DFT results

Task: estimate the PBEsol result for Ti2SiGeO8 (I-4m2).
Answer: refractive index at 193 nm 1.723, extinction coefficient at 193 nm 1.436, long-wavelength refractive index (mean over directions) 2.440 and birefringence (extraordinary less ordinary index) 0.016